At the r²SCAN level, Rh2IrO6 (space group P42/mnm) shows an average Bader volume of Rh of 10.9 Å³, an average Bader volume of Ir of 11.5 Å³ and an average Bader volume of O of 10.1 Å³.
According to r²SCAN, ScPdGa intermetallic (space group P6_3/mmc) has an average Bader volume of Sc of 11.1 Å³, an average Bader volume of Pd of 22.8 Å³ and an average Bader volume of Ga of 17.4 Å³.
At the r²SCAN level, K2BF6 (space group Cm) shows an average Bader volume of K of 19.0 Å³, an average Bader volume of B of 1.0 Å³ and an average Bader volume of F of 15.4 Å³.
According to r²SCAN, terbium iridium boride (TbIr3B2) (space group P6/mmm) has an average Bader volume of Tb of 14.8 Å³, an average Bader volume of Ir of 17.2 Å³ and an average Bader volume of B of 7.0 Å³.
According to r²SCAN, Ca3Al5 (space group P63/mmc) has an average Bader volume of Ca of 15.7 Å³ and an average Bader volume of Al of 28.1 Å³.
At the r²SCAN level, Ba6Ir2Au (space group P-31m) shows an average Bader volume of Ba of 41.1 Å³, an average Bader volume of Ir of 44.7 Å³ and an average Bader volume of Au of 53.5 Å³.
According to r²SCAN, Pt3AuZn6 intermetallic (space group P2_1/m) has an average Bader volume of Pt of 19.2 Å³, an average Bader volume of Au of 19.2 Å³ and an average Bader volume of Zn of 11.3 Å³.
According to r²SCAN, lanthanum tungsten carbide (La2W2C3) (space group C2/m) has an average Bader volume of La of 20.7 Å³, an average Bader volume of W of 17.1 Å³ and an average Bader volume of C of 13.3 Å³.
According to r²SCAN, Hf3Ti2Sn3 (space group P63/mcm) has an average Bader volume of Hf of 18.6 Å³, an average Bader volume of Ti of 12.3 Å³ and an average Bader volume of Sn of 27.6 Å³.
At the r²SCAN level, Ba2PbAs2O8 (space group R-3m) shows an average Bader volume of Ba of 22.2 Å³, an average Bader volume of Pb of 21.9 Å³, an average Bader volume of As of 7.6 Å³ and an average Bader volume of O of 14.9 Å³.
At the r2SCAN+rVV10 level, magnesium indium sulfide (MgIn2S4) (space group R-3m) shows an average Bader volume of Mg of 5.8 Å³, an average Bader volume of In of 18.7 Å³ and an average Bader volume of S of 30.6 Å³.
At the r2SCAN+rVV10 level, K2Sb2TeSe3 (space group P1) shows an average Bader volume of K of 22.1 Å³, an average Bader volume of Sb of 30.1 Å³, an average Bader volume of Te of 47.8 Å³ and an average Bader volume of Se of 40.0 Å³.
At the r²SCAN level, palladium silicide (Pd6Si) (space group Cmcm) shows an average Bader volume of Pd of 15.6 Å³ and an average Bader volume of Si of 9.7 Å³.
At the r²SCAN level, BaSrZn4 intermetallic (space group Imm2) shows an average Bader volume of Ba of 28.0 Å³, an average Bader volume of Sr of 20.9 Å³ and an average Bader volume of Zn of 24.7 Å³.
According to r2SCAN+U, strontium cobalt manganese oxide (Sr2CoMnO6) (space group I4/mmm) has an average Bader volume of Sr of 15.1 Å³, an average Bader volume of Co of 7.0 Å³, an average Bader volume of Mn of 6.6 Å³ and an average Bader volume of O of 11.7 Å³.
According to r2SCAN+rVV10, C6H12FeN8O8 (space group P-1) has an average Bader volume of Fe of 7.7 Å³, an average Bader volume of C of 8.9 Å³, an average Bader volume of O of 16.4 Å³, an average Bader volume of N of 12.3 Å³ and an average Bader volume of H of 2.9 Å³.
At the r²SCAN level, GdAl2Si2 (space group P-3m1) shows an average Bader volume of Gd of 18.5 Å³, an average Bader volume of Al of 8.4 Å³ and an average Bader volume of Si of 33.0 Å³.
According to r²SCAN, HfRu2Zn intermetallic (space group P4/mmm) has an average Bader volume of Hf of 12.0 Å³, an average Bader volume of Ru of 18.1 Å³ and an average Bader volume of Zn of 12.0 Å³.
According to r2SCAN+rVV10, C6H13Cl2CoN5O4 (space group P-1) has an average Bader volume of Co of 9.6 Å³, an average Bader volume of C of 9.0 Å³, an average Bader volume of O of 17.4 Å³, an average Bader volume of N of 12.1 Å³, an average Bader volume of H of 3.0 Å³ and an average Bader volume of Cl of 30.3 Å³.
According to r²SCAN, Sn4OF6 (space group P212121) has an average Bader volume of Sn of 26.9 Å³, an average Bader volume of O of 14.1 Å³ and an average Bader volume of F of 15.5 Å³.
At the r²SCAN level, lithium cadmium oxide (Li4CdO3) (space group R-3m) shows an average Bader volume of Li of 2.9 Å³, an average Bader volume of Cd of 14.1 Å³ and an average Bader volume of O of 16.3 Å³.
At the r²SCAN level, Y4MgRuZn2 intermetallic (space group R-3m) shows an average Bader volume of Y of 17.8 Å³, an average Bader volume of Mg of 16.6 Å³, an average Bader volume of Ru of 32.7 Å³ and an average Bader volume of Zn of 31.1 Å³.
According to r2SCAN+rVV10, La4SbAsSe2 (space group P2/m) has an average Bader volume of La of 23.7 Å³, an average Bader volume of Sb of 41.4 Å³, an average Bader volume of As of 36.0 Å³ and an average Bader volume of Se of 34.5 Å³.
According to r2SCAN+rVV10, LaH2I3 (space group C2/m) has an average Bader volume of La of 23.5 Å³, an average Bader volume of H of 10.8 Å³ and an average Bader volume of I of 55.4 Å³.